Computed values

- alpha-Ta2C (P-3m1), Rh substituting for Ta, 1 in 18: optPBE-vdW substitutional energy 1.73 eV
- M-type GdTaO4 (C2/c), Al substituting for Ta, 1 in 4: MACE-MPA-0 (machine-learned potential) substitutional energy 4.87 eV
- TaAs (tantalum arsenide) (#109), Zr replacing Ta (Zr_Ta), 1 in every 18 substituted: PBEsol (remark: doubtful) substitutional energy -0.99 eV
- In3Pd2 (#164), Y replacing In (Y_In) (11-fold site), 1 in every 18 substituted: PET-OMAD-S (machine-learned potential) substitutional energy -0.62 eV
- Hf4Se8SnTe2 (#156), Sb replacing Te (Sb_Te) (site 1 of 2), 1 in every 6 substituted: r2SCAN (remark: doubtful: it includes the strain energy of another functional's geometry) substitutional energy 1.60 eV
- SrIrZnSn (R3m), In substituting for Sn, 1 in 8: HSE06 substitutional energy 0.47 eV
- low-cristobalite aluminum phosphate (#20), Si replacing Al (Si_Al), 1 in every 4 substituted: r2SCAN substitutional energy 5.25 eV
- Cu6Pd (#166), Pt replacing Cu (Pt_Cu) (site 3 of 3), 1 in every 24 substituted: rMS-RPBEl (remark: doubtful: it includes the strain energy of another functional's geometry) substitutional energy -0.49 eV